When the reaction CH3Cl* → CH3* + Cl* on Hf/N-terminated HfN(100) is calculated with r²SCAN+rVV10//rev-vdW-DF2 (remark: not checked against measurements), the reaction energy for separately adsorbed reactants and products is -3.28 eV. When a platinum interstitial defect in tetragonal Mo2N (I41/amd) is calculated with DFT (r2SCAN), the net Bader charge of platinum is -0.97 e, the atomic magnetic moment of platinum is 0 μ_B, the relaxation volume is 21.9 Å^3, the minimum Pt-Mo distance is 2.37 Å and the minimum Pt-N distance is 2.83 Å. We ran HSE06-D3(BJ)//r²SCAN+rVV10 on the reaction Cd* + F* + SiI4(g) → CdI* + SiFI3(g) at a top Cd atom (originally bonded to 7 F) on CdF2(111) slab (cell area 1.50 nm²) (remark: not checked against measurements) and found that its reaction energy of the ligand uptake step is -1.85 eV. We ran r²SCAN+rVV10 on the etch step (*N)SiF3 + H(g) → *N• + SiHF3(g) (H• breaking the last Si-N back bond, from the Si side; once the site has reacted with 2 HF) on β-Si3N4(0001) with surface group densities of 6.0 nm⁻² for NH2 and 6.0 nm⁻² for NH (in-plane cell area of 1.50 nm²) and found that its calculated electronic band gap of the thin slab prior to the step, with surface states included is 3.97 eV and its calculated electronic gap of the thin product slab (surface states included, no gas-phase products present) is 0.88 eV. We ran PBEsol on HSE06 geometries on chlorine at the carbon position neighboring magnesium at the silicon position in 4H-SiC (P63mc) (4H polytype, charge 0, spin 1/2, on the hexagonal site of C and the quasi-cubic site of Si, about C1 symmetry, nucleus: Si with 4 C at 1.88 to 1.89 Å and 1 Si at 2.61 Å, 2.61 Å from the atom with the most spin) (remark: the isotropic part lacks core polarization) and found that its ²⁹Si isotropic hyperfine coupling constant is -32.7 MHz and its A_dip(²⁹Si) (A∥ = A_iso + 2A_dip) is -1.44 MHz. When a hafnium vacancy neighboring a hydrogen interstitial defect in tetragonal HfSiO4 (I41/amd) (q = -1) is calculated with DFT (r2SCAN) (remark: such values missed their lab check), the initial-state chemical shift of the oxygen 1s binding energy for one atom 1.5 Å from the centre of the defect, referenced to the perfect lattice is 0.65 eV, the initial-state chemical shift of the oxygen 1s binding energy for one atom 2.1 Å from the centre of the defect, referenced to the perfect lattice is -1.60 eV, the initial-state chemical shift of the oxygen 1s binding energy for one atom 2.2 Å from the centre of the defect, referenced to the perfect lattice is -1.34 eV, the initial-state O 1s BE shift vs. pristine bulk (one atom at 2.4 Å from the defect center, lower-valued of 2 distinct environments there) is -1.07 eV, the initial-state O 1s core-level shift (CLS, binding-energy scale) from pristine bulk for one atom in the shell 2.4 Å from the defect center, higher in value of the shell's 2 site classes is 1.87 eV and the initial-state chemical shift of the oxygen 1s binding energy for one atom 2.5 Å from the centre of the defect, referenced to the perfect lattice is -1.09 eV. When the reaction O-H* + O-SiH3* → (O)2SiH2* + H2 (later ligand exchange; following O-H* + SiH3(NiPr2) → O-SiH3* + HNiPr2; the grafted Si is bonded to one O of the surface) on α-cristobalite SiO2(101) with a single-silanol density of 4.9 nm⁻² (simulation cell of area 1.63 nm²) is calculated with HSE06-D3(BJ)//r²SCAN+rVV10 with a CCSD(T) cluster correction (remark: not checked against measurements), the energy of the separated products relative to the initial state is -0.66 eV, the ΔEr to the adsorbed state, before desorption is -0.72 eV and the energy cost of releasing the product molecule from the surface into the gas phase is 0.06 eV. When the CH/Ir(100) adsorption system is calculated with optB88-vdW//rev-vdW-DF2 (remark: the same calculation in rev-vdW-DF2 missed its lab check), the formation energy referenced to gas-phase CH4 and H2 is 0.27 eV. We ran LAK with a full core hole on r²SCAN geometries on an O atom (of a hydroxyl; neighbours Zn at 2.05 Å (which has 5 O), Zn at 2.08 Å (5 O), In at 2.34 Å (5 O); H at 0.973 Å; 0.97 Å from the defect) at interstitial H (charge +1; as a hydroxyl; nearest metals Zn at 2.5 Å, Zn at 2.6 Å, In at 2.7 Å, Zn at 2.9 Å and Zn at 3.0 Å) in amorphous InGaZnO4 quenched at 3 K/ps (convolved with a 1 eV broadening function, energies calibrated on the observed peak of ZnO) (remark: not checked against measurements; a learned potential made the glass) and found that its O K-edge XAS peak cross-section (1st of 2 peaks) is 1.50 Mb and its O K-edge absorption cross section at the 2nd of 2 peaks is 0.50 Mb. We ran r²SCAN on HSE06 geometries on F on O's site next to Y on Hf's site in HfZrO4 (Pc) (polar orthorhombic phase, Hf and Zr in alternate (001) planes, charge +1, spin 1/2, on the O site with 2 Hf and 1 Zr at a mean 2.11 Å, about C1 symmetry, nucleus: F with 1 Y at 2.20 Å, 1 Zr at 2.21 Å, 1 Hf at 2.23 Å and 1 O at 2.41 Å, part of the defect, 3.17 Å from the atom with the most spin) (remark: a lower, rearranged state exists; in a test radical the isotropic part was over 25% off the all-electron value) and found that its a_iso(¹⁹F) is -0.53 MHz and its ¹⁹F dipolar hyperfine coupling T (A∥ = A_iso + 2T) is 1.17 MHz. When a substrate-free HfO2 film 5 cation layers thick, cut parallel to the (-111) plane of the monoclinic P21/c crystal (NH groups replacing surface oxygen one for one, 4 per 44 Å² on each face) is calculated with r²SCAN+rVV10 (remark: not checked against measurements; sensitive to the arrangement of H; the k-mesh can miss a band edge), the electron affinity averaged over both surfaces is 0.86 eV. When a (V_O + 2F) defect near the interface of Si4O5N2 with the Si(001) substrate (d_int = 0.3 Å (in a-Si4O5N2, from interface #1)) is calculated with hybrid DFT (HSE06) (remark: one site in one model; its depth differs with its charge; this method missed its lab check), the isotropic HFCC (29Si) of the atom with the largest spin population, charge state +1 is -265.5 MHz. We ran r²SCAN with semicore states on an O atom (bonded to 3 In and 1 Zn at 2.02 to 2.19 Å) in a-In-Zn-O (cation ratio In:Zn = 5:1) (quenched, defect-free, sample ID 6) (remark: such values missed their lab check; a learned potential made the glass) and found that its ¹⁷O C_Q is -1.61 MHz. We ran r²SCAN+rVV10 on P21/c ZrO2 with 6.25% of the cations replaced by Na, charge-balanced by O vacancies at 4.69% site concentration (stress-free, Zr30Na2O61 SQS supercell, one configuration) and found that its mean Born charge of sodium is 1.11 e, its mean Born charge of zirconium is 5.21 e and its mean Born charge of oxygen is -2.60 e. We ran harmonic transition-state theory on optB88-vdW//rev-vdW-DF2 on the reaction CH3N(CH2)CH2CH(CH3)O* → CH3NCH2CH(CH3)O* + CH2* on Al/Cu-terminated θ-CuAl2(101) (remark: the same calculation in rev-vdW-DF2 missed its lab check on barriers; the surface itself rearranges) and found that its lg(k_fwd/s⁻¹) at 200 °C is 2.2, its lg(k_fwd/s⁻¹) at 300 °C is 4.3 and its lg(k_fwd/s⁻¹) at 400 °C is 5.7. When the H-loss step CH2* → CH* + H* on the ScSi(010) slab (Sc/Si-terminated, bulk cell edges c < a < b) is calculated with harmonic transition-state theory on RPBE//rev-vdW-DF2, the lg(k_fwd/s⁻¹) at 200 °C is 3.5, the lg(k_fwd/s⁻¹) at 300 °C is 5.2, the lg(k_fwd/s⁻¹) at 400 °C is 6.3 and the log10 of the reverse rate constant in s⁻¹ at 300 °C, per site at unit coverages is 2.9. We ran rev-vdW-DF2 on the reaction MoCp2Cl2* → Mo(cyclo[CCHCHCHCH])CpCl2* + H* on Mo(110) precovered with 11.4 Si per nm² (A = 1.75 nm²) (remark: this method missed its lab check on clean surfaces' barriers; the surface itself rearranges) and found that its energy barrier for the surface reaction from the adsorbed initial state is 1.02 eV and its transition-state energy relative to the gas-phase reactant is -0.14 eV. We ran DFT (r2SCAN) on an O atom (bonded to 1 In and 3 Zn; 3.23 Å from the defect) at an O vacancy with one H 6.8 Å away (charge +1; as H on metal; the missing O was bonded to 2 In, 1 Ga and 1 Zn; the metals nearest to the vacant site are Zn at 1.9 Å, In at 1.9 Å, Ga at 2.3 Å, In at 2.5 Å and In at 3.4 Å) in non-crystalline In–Ga–Zn oxide with [In]:[Ga]:[Zn] = 3:2:1 (remark: not checked against measurements; a learned potential made the glass; includes a lasting rearrangement of the glass; without the cell's charged background, about 0.2 eV higher per unit of positive charge; with the core hole its sign may differ) and found that its initial-state O 1s core-level binding energy shift relative to the O average in the defect-free film is 0.38 eV and its O 1s binding energy shift without final-state effects, relative to the same atom in the absence of the defect is 0.07 eV. When the aqueous Al(OH)2(H2O)-PH2 + HF reaction (Al–P cleavage, AlP cluster model) (3 added explicit waters, c(etchant) = 1 mol/L, via initial addition of the new group to the metal) is calculated with ωB97M-V/SMD//B3LYP-D4 (remark: this method missed its lab check; no saddle was found, so a constrained structure stands in for it; includes the metal's uptake of water; the metal may hold too few waters), the G(TS3, Al-P breaking) − ΣG(isolated reactants) at 25 °C is -99.5 kJ/mol. We ran HSE06-D3(BJ)//r²SCAN+rVV10 with a ωB97M-V cluster correction on the etch step (*Ge)(*Si)(*SiCl)SiCl + Cl(g) → (*Ge)(*SiCl)SiCl2 + *Si• (Cl• breaking the Si-Si back bond; Ge in place of one of the site's Si neighbours) on Si(100)(2×1)-Cl, one Cl atop each dimer atom (cell area 1.18 nm²) (remark: not checked against measurements; without the halogen atom's spin-orbit coupling) and found that its ΔE_ads before reaction (negative if bound) is -0.10 eV and its ΔE from the separated reactants to the product is -1.37 eV. When the reaction WOCl4* + Si* → WOCl3* + SiCl* on Si-terminated tetragonal WSi2(112) precovered with 12.1 O per nm² (A = 1.24 nm²) is calculated with r²SCAN+rVV10//rev-vdW-DF2 (remark: this method puts whole depositions too far uphill; the surface itself rearranges; it may split as it lands; the layer rearranges into a higher form than its reference, and a lower one may exist; an adsorbed state may be short-lived; may include a further rebuilding of the surface), the reaction energy for separately adsorbed reactants and products is 0.53 eV. When an O atom (neighbours In at 2.04 Å (which has 5 O), Zn at 2.06 Å (5 O), Zn at 2.12 Å (4 O), In at 2.13 Å (5 O)) in a-In-Zn-O (cation ratio In:Zn = 1:2) (pristine structure from quench run 2, 1 eV line broadening, absolute energy scale set by the measured peak of ZnO) is calculated with LAK with a full core hole on r²SCAN geometries (remark: such values missed their lab check; a learned potential made the glass), the O K-edge XANES onset energy at σ = 0.25 Mb is 531.72 eV, the center of gravity of the O K-edge absorption from 528 to 548 eV is 538.46 eV, the X-ray absorption peak energy Ep (O K edge, 1st of 5 peaks) is 533.4 eV, the photon energy of O K-edge absorption peak 2 of 5 is 535.2 eV, the O K-edge absorption peak energy (3rd of 5 peaks) is 537.2 eV and the X-ray absorption peak energy Ep (O K edge, 4th of 5 peaks) is 542.7 eV. We ran r²SCAN+rVV10 on an O vacancy near the interface of amorphous Al2O3 on single-layer WSe2 (5.5 Å inside amorphous Al2O3 from interface 2, site coordinated by 3 Al, Fermi level at the valence band maximum of single-layer WSe2, relative to O2 molecules) (remark: one site in one model; includes a wider rearrangement of the stack; an unsure charge correction; a lower structure may be missing; not checked against measurements) and found that its formation energy (q = +2) is 4.00 eV. When a Zn atom (bonded to 5 O; 2.54 Å from the defect) at interstitial H (charge +1; as a hydroxyl; nearest metals Zn at 2.5 Å, Ga at 2.6 Å, In at 2.6 Å, Ga at 2.8 Å and Ga at 2.8 Å) in non-crystalline In–Ga–Zn oxide with [In]:[Ga]:[Zn] = 1:4:1 is calculated with DFT (r2SCAN) (remark: not checked against measurements; a learned potential made the glass; includes a lasting rearrangement of the glass; without the cell's charged background, about 0.2 eV higher per unit of positive charge; with the core hole its sign may differ), the initial-state Zn 1s core-level binding energy shift relative to the Zn average in the defect-free film is -0.29 eV and the Zn 1s binding energy shift without final-state effects, relative to the same atom in the absence of the defect is 0.25 eV. When an extra H atom in amorphous TaC (mean over cells, without zero-point energy) is calculated with DFT (r2SCAN) (remark: not checked against measurements; the glass itself settled at a site, which makes this unsure; a learned potential made the glass), the ΔE_sol per atom from H2(g) at the lowest-energy site is -0.43 eV. When a substitutional platinum atom in Ge (at the measured lattice, charge -1, spin 1/2, about Cs symmetry, nucleus: Ge with 1 Pt at 2.39 Å and 3 Ge at 2.44 to 2.49 Å, 2.39 Å from the atom with the most spin, mean of 2 alike) is calculated with hybrid DFT (HSE06) (remark: sensitive to the k-mesh), the integrated spin magnetization in the atom's Voronoi volume is 0.121 electrons, the s-orbital spin population in the atom's PAW sphere is 0.017 electrons, the p-projected spin magnetization within the atom's PAW sphere is 0.051 electrons and the d-orbital spin population in the atom's PAW sphere is 0.002 electrons. When SiH2I2* dissociating into SiHI2* and H* on Ru/Si-terminated RuSi (CsCl type) (110) precovered with 2.1 trimethylenemethane per square nanometre (0.97 nm² cell, tmm: trimethylenemethane) is calculated with optB88-vdW//rev-vdW-DF2 (remark: the same calculation in rev-vdW-DF2 missed its lab check on clean surfaces' barriers; the surface itself rearranges; the layer rearranges into a higher form than its reference, and a lower one may exist; it may split as it lands; the barrier may be too low, as DFT didn't follow the whole path), the energy barrier for the surface reaction from the adsorbed initial state is 0.11 eV. We ran a mean-field microkinetic model on rev-vdW-DF2 (worse than guessing on published processes) on thermal ALD of MoSi2 on Mo/Si-terminated tetragonal MoSi2(110) from MoH2Cp2, then Si2Cl6, then H2 (doses: 10 Pa for 2 s then 100 Pa for 10 s then 100 Pa for 10 s, with 5 s purges) (remark: this model missed its lab check; the precursor already loosens a ligand as it lands; the model has no sink for the precursor's carbon, so any that stays limits growth; some by-products' volatility is assumed; no growth of MoSi2, with solid C favoured; that may be false, as this functional puts deposition too far uphill) and found that its net Mo atom uptake per ALD cycle at 200 °C is 0.00 atoms/nm², its net Si atom uptake per ALD cycle at 200 °C is 0.00 atoms/nm², its net Mo atom uptake per ALD cycle at 300 °C is 0.00 atoms/nm², its net Si atom uptake per ALD cycle at 300 °C is 0.00 atoms/nm², its net Mo atom uptake per ALD cycle at 400 °C is 0.00 atoms/nm² and its net Si atom uptake per ALD cycle at 400 °C is 0.00 atoms/nm². When vacancy-compensated Gd-doped Pca2₁ Hf0.5Zr0.5O2, Gd on 12.5% of cation sites and vacancies on 3.12% of O sites ((111) film under 0% biaxial strain, one quasirandom Hf14Zr14Gd4O62 supercell, lowest of the unconstrained polarization-reversal paths found, 32 f.u. reversed) is calculated with HSE06 on r²SCAN+rVV10 geometries (remark: not checked against measurements), the ferroelectric switching barrier is 61.4 meV per formula unit. When the reaction TiF4* → TiF3* + F* on Al-terminated γ-TiAl(110) precovered with 8.8 CH3 per nm² (1.37 nm² cell) is calculated with optB88-vdW//rev-vdW-DF2 (remark: the same calculation in rev-vdW-DF2 missed its lab check on clean surfaces' barriers; the layer has a lower arrangement that the search missed; the barrier may be too high, as the path starts above the reactants' lowest state; the surface itself rearranges; the layer rearranges into a higher form than its reference, and a lower one may exist; the search may have missed a lower arrangement of the layer; may include a further rebuilding of the surface; the layer is metastable), the transition-state destabilization relative to the clean surface, both energies referenced to the gas (positive = less stable) is 1.25 eV. When non-polar orthorhombic (Pbcn) HfO2 with Y on 6.25% of the cation sites and W on 3.12% of the cation sites (stress-free, one quasi-random Hf29Y2WO64 cell) is calculated with DFT (PBEsol) (remark: not checked against measurements), the total energy relative to the ferroelectric orthorhombic phase (Pca21) is 59.0 meV per formula unit. We ran LAK on r²SCAN geometries on an In atom (bonded to 5 O at 2.05 to 2.29 Å) in a-In-Ga-O (cation ratio In:Ga = 2:1) (quenched, defect-free, sample ID 8) (remark: such values missed their lab check, which had only other elements; a learned potential made the glass) and found that its C_Q(¹¹⁵In) is -249 MHz.